According to r²SCAN+U, K3NpBr6 (P21/c) has an energy above hull of 22 meV/atom and a density of 3.71 g/cm³.

According to r²SCAN+rVV10 shifted to the HSE06 gap, C20H16F8I4O4 (P-1) has an onset of direct absorption at 1 per μm of 4.86 eV, a calculated onset above band gap of 0.14 eV, an onset of direct absorption at 10 per μm of 4.95 eV, a direct absorption at 589 nm of 0.00 per μm and an efficiency of an ideal solar cell 0.5 μm thick by direct absorption of 0.0 %.

At the r²SCAN level, BiGaIn14 (P4/mmm) shows a formation energy of 0.0 eV/atom.

At the r²SCAN level, BaIrPd2Ga4 (R-3m) shows a unscreened plasma energy of free electrons of 4.50 eV, a least unscreened plasma energy over polarisations of 2.41 eV, a lowest plasmon of 12.49 eV, a plasmonic quality −ε1/ε2 at 633 nm of 0.12, a sunlight absorbed by an opaque piece of 46 % and a daylight through a 10 nm film of 36 %.